DFT results

hydroxylated α-cristobalite SiO$_{2}$(101) with 4.9 single silanols per nm², etch step (*NH)(*O)2SiF + H2O(g) → (*O)2SiF(OH)···*NH2 (H2O adding across the Si-N back bond; NH in place of one of the site's O neighbours), 1.63 nm² supercell | transition-state theory on ωB97M-V//r2SCAN+rVV10 (remark: r2SCAN+rVV10 missed its lab check on barriers) | log10 of the rate of crossing the barrier in s⁻¹ (from the gas at 1 Torr, per free site, 25 °C): -14.9 | log10 of the rate of crossing the barrier in s⁻¹ (from the gas at 1 Torr, per free site, 250 °C): -7.8 | log10 of the rate of crossing the barrier in s⁻¹ (from the gas at 1 Torr, per free site, 600 °C): -3.9 | log10 of the rate constant of crossing the barrier in s⁻¹ (from the adsorbed state, 25 °C): -13.8 | log10 of the rate constant of crossing the barrier in s⁻¹ (from the adsorbed state, 250 °C): -2.8 | log10 of the rate constant of crossing the barrier in s⁻¹ (from the adsorbed state, 600 °C): 3.0
amorphous In-Ga-Zn oxide (In:Ga:Zn = 1:4:1), Ga atom (bonded to 4 O; 3.94 Å from the defect) at interstitial H (charge +1; as a hydroxyl; nearest metals Ga at 2.4 Å, In at 2.7 Å, Ga at 3.0 Å, Zn at 3.1 Å and Ga at 3.4 Å) | HSE06 on r2SCAN geometries (remark: such values missed their lab check; a learned potential made the glass) | quadrupole coupling C_Q of ⁷¹Ga: 17.8 MHz
orthorhombic disilicon dinitride oxide [Cmc2$_{1}$], F dopant on an O site, spin state with total moment 0 μB for defect charge +1 and 1 μB for defect charge 0 | HISS + one-dimensional multiphonon theory with HSE06 coupling (remark: one charge is never the lowest (negative U); one vibration describes it poorly; from an extrapolated curve; other routes probably dominate; such values missed their lab check badly, and real capture can be far faster) | direct multiphonon capture cross-section at 300 K (electron capture at charge +1): 1.7e-14 cm²
the reaction Si2Cl6* → 2 SiCl3* on Si-terminated IrSi(011) (axes b < a < c) precovered with 19.1 Ir per nm², 1.57 nm² cell | harmonic transition-state theory on RPBE//rev-vdW-DF2 (remark: DFT didn't follow the whole path; the saddle is mainly another motion than the bond's breaking; may be too fast, as any rise to the separated fragments isn't counted) | log10 of the reaction probability per collision from the gas (300 °C): -19.1
amorphous InGaZnO4 with 6.9 OH per nm², band of the symmetric Si-O stretch of O bonded to Ga and Si (mixed with the bend of OH bonded to Ga and In; Ga-O stretch of O bonded to Ga and Si; one mode per cell) at the reacting site after the step O-H* + O-SiH3* → (O)2SiH2* + H2 (earlier: SiH3(NiPr2) binds at O-H and loses NiPr2 as HNiPr2), 1.2 nm² cell | rev-vdW-DF2 (remark: such values missed their lab check in r2SCAN+rVV10; one small patch, and a learned potential made the glass; the product may have lower forms) | harmonic wavenumber: 917 cm-1
rock salt ZnO with Co on 8.33% of the cation sites, stress-free, one quasi-random Zn44Co4O48 cell | GGA-PBEsol (remark: the same calculation in r2SCAN+rVV10 missed its lab check; a structure has almost no gap, so the k-mesh may be too coarse) | energy relative to the wurtzite phase: 213.6 meV per formula unit
zinc-blende GeSi, P interstitial defect, modeled as ordered, q = -1 defects at 1E20/cm³, no phonon scattering by electrons or holes | r2SCAN + T-matrix and Boltzmann transport (remark: this method missed its lab check on dopants that give free carriers; the real, disordered material conducts heat much less well) | reduction of the lattice thermal conductivity at 300 K: 77 % | added thermal resistivity at 300 K: 26 m K/kW
elementary step *Al(CH$_{3}$) + *H → *Al + *CH$_{4}$ over Rh(100) | rev-vdW-DF2 (remark: this method missed its lab check) | activation barrier from the separately adsorbed reactants: 1.41 eV